{"formula": "ceria (CeO2)", "case": "Sc_Ce center", "xc": "G0W0@r2SCAN + r2SCAN relaxation energies", "remark": "less sure for a partly filled d or f shell; r2SCAN misplaces the host's 4f levels; the host's gap may be too narrow; not converged with the cell's size; not checked against measurements", "(2+/+) charge transition level above the VBM [eV]": 0.65}
{"formula": "gas-phase reaction SiF3(NEt2) → SiF3(NHEt) + C2H4", "xc": "transition-state theory on CCSD(T)//PBE0-D3(BJ)", "remark": "not checked against measurements", "log10 of the high-pressure-limit unimolecular rate constant k∞ in s⁻¹ at 200 °C": -21.3, "log10 of the high-pressure-limit unimolecular rate constant k∞ in s⁻¹ at 300 °C": -15.2, "log10 of the high-pressure-limit unimolecular rate constant k∞ in s⁻¹ at 400 °C": -10.9}
{"formula": "Ru", "sg": "Fm-3m, no. 225", "case": "Mn_Ru at the (111) CTB", "xc": "r²SCAN", "remark": "this method missed its lab check", "Δγ per 1% of sites (dilute random solution estimate) [mJ/m²]": -0.4}
{"formula": "reaction TiCpCl3* → Ti(cyclo[CCHCHCHCH])Cl3* + H* on Si-terminated C49-TiSi2(021) (axes a < c < b)", "xc": "r2SCAN+rVV10//rev-vdW-DF2", "remark": "this method puts whole depositions too far uphill", "reaction energy for separately adsorbed reactants and products [eV]": -0.72}
{"formula": "[Zr(HPO4)(OH)2(H2O)3] (solvent: water)", "case": "pentagonal bipyramidal, singlet, ligand bound by 2 phosphoryl O, protonated at phosphoryl O; ligand, in any protonation state: phosphate", "xc": "B3LYP-D4/C-PCM with no outer waters", "highest vibrational wavenumber in the harmonic approximation [cm⁻¹]": 3826}
{"formula": "InGaZnO4", "sg": "P2/m, no. 10", "case": "Si_Ga center, Ga and Zn arranged in rows, Cs-symmetric defect in the +1 charge state", "xc": "RPBE at r2SCAN's lattice", "mean Si–O distance (defect Si to 4 O neighbours) [Å]": 1.676}
{"formula": "gaseous Mo(cyclo[C(CH2CH2)CHCHCHCHCH])(PhEt)", "case": "PhEt: ethylbenzene", "xc": "ωB97X-D3(BJ)", "permanent electric dipole moment (μ) [D]": 0.43}
{"formula": "gas-phase ion-pair formation e⁻ + ZrCl3(StBu) → ZrCl2(StBu)⁺ + Cl⁻ + e⁻", "xc": "ωB97M-V//ωB97X-D3(BJ)", "remark": "not checked against measurements", "Eth (thermochemical, 0 K) [eV]": 7.99}